* zinc-blende ZnTe, uniaxial strain ∥ [111]: +3%: PBEsol transverse acoustic velocity v_T in polycrystalline form 2.058 km/s, elastic-constant Debye temperature T_D 223.8 K; vs experimental value: unstrained ZnTe (F-43m): Debye temperature = 223 K
* GaAl2P2As in I-4m2, tetragonal: BLYP+D3 transverse acoustic velocity v_T in polycrystalline form 3.822 km/s, elastic-constant Debye temperature T_D 448.6 K
* Ti3Ni2 in P-3m1, trigonal: PBEsol transverse acoustic velocity v_T in polycrystalline form 2.377 km/s, elastic-constant Debye temperature T_D 325.6 K